Computed values

AuInSb2 [P2/m] was studied in r²SCAN+rVV10, where its interband part of Im ε(ω) at a photon energy of 0.5 eV equals 72, its interband part of Im ε(ω) at a photon energy of 0.75 eV equals 79, its interband part of Im ε(ω) at a photon energy of 1 eV equals 72, its interband part of Im ε(ω) at a photon energy of 1.25 eV equals 56, its interband part of Im ε(ω) at a photon energy of 1.5 eV equals 46 and its interband part of Im ε(ω) at a photon energy of 2 eV equals 28.